Calculated properties

| Compound | Space group | System | Theory | Result |
|---|---|---|---|---|
| MnFePtCo5 | Pmmm | +2% uniaxial strain along [010], other dimensions held | SCAN | N(E) within ~0.2 eV of EF 0.580 states/eV per atom; spin polarization P close to the Fermi level -47.85 %; maximum local spin moment 3.674 Bohr magnetons |
| K2AuAs | Cmcm | +2% biaxial strain in the (001) plane, other dimensions held | PBEsol | average nearest-neighbor distance ⟨dNN⟩ 2.954 Å; shortest Au nearest-neighbour distance 2.500 Å; maximum first-shell bond length around gold 2.500 Å |